We ran r²SCAN on V diffusing along the (10-12)[1-210] STGB of hcp Ru (remark: this method missed its lab check) and found that its V–V pair migration energy along [1-210] (Ru sites) is 2.33 eV, its V–V pair migration energy along [10-1-1] (Ru sites) is 2.61 eV and its vanadium interstitial or interstitialcy migration barrier in the [1-210] direction is 0.48 eV.